Formula	Case	Theory	Remark	Separation between the Si under attack and the departing C [Å]	Interatomic distance from the attacked Si center to the O of the reacting molecule [Å]	Distance between the attacking molecule's oxygen and the transferring hydrogen [Å]	Distance between the leaving C and the transferred H [Å]
bridged organosilica glass (SiCOH) with 25% CH2 and 75% O bridges (simulated as Si32C16O48H32)	reaction Si-C + CH3OH → Si-OCH3 + H-C of one molecule with one Si-C bond, once the molecule has reacted with one 1.88 Å bond taken as typical, where the attacked silicon was bonded to 2 O and 2 C and the departing carbon to 2 H and 2 Si, making angles of 107°, 108° and 118° with the bond	r2SCAN+rVV10	the glass is a bond-switching model	3.46	1.63	2.23	1.09